{"compound": "bare molybdenum(110)", "system": "reaction Mo(NtBu)2(NMe2)2 → Mo(NtBu)2(NMe2)* + NMe2* (Mo(NtBu)2(NMe2)2 = bis(tert-butylimido)bis(dimethylamido)molybdenum) at a full inhibitor layer of pyridine (bound by pyridine → C5H4N* + ½ H2; 4.6 per nm²), cell footprint 1.54 nm²", "method": "optB88-vdW//r2SCAN+rVV10", "remark": "not checked against measurements; from a constrained structure, not a true saddle", "transition-state energy (relative to the separated reactants) [eV]": 3.57, "activation barrier (from the adsorbed state) [eV]": 4.55, "shift of the transition-state energy by the inhibitor (inhibited less uninhibited surface, each at its best site) [eV]": 7.59}
{"compound": "a-InGaZnO₄ with OH coverage of 6.9 nm⁻²", "system": "surface Ga atom (bonded to 3 O, and to C of the adsorbate; 2.0 Å below the adsorbate-free surface's top heavy atom) beside reacted AlEt3 (split into C4H10Al (on O) and C2H5 (on Ga)), adsorbate coverage of 0.86 per nm²", "method": "r2SCAN ΔSCF on r2SCAN+rVV10 geometries", "remark": "its lab check passed, but had no case like this; one small patch, and a learned potential made the glass; the surface is metastable, as it has a lower form; its calibration, in a metal, may not carry over; other products may be lower", "core-level Ga 2p3/2 binding energy (from the vacuum level of the adsorbate-free surface, calibrated to one measured line) [eV]": 1121.61}